{"formula": "BaCaZn2Ga2O7", "sg": "Pna21", "xc": "r2SCAN meta-GGA", "crystallographic density D_x [g/cm3]": 5.23, "decomposition energy (negative if stable) [meV per atom]": -22, "cohesion energy [eV atom⁻¹]": 4.82}
{"formula": "CsBa2La4Al3Ti2Ta2O22", "sg": "P4/mmm", "xc": "r2SCAN meta-GGA", "calculated direct gap E_g^dir [eV]": 2.46}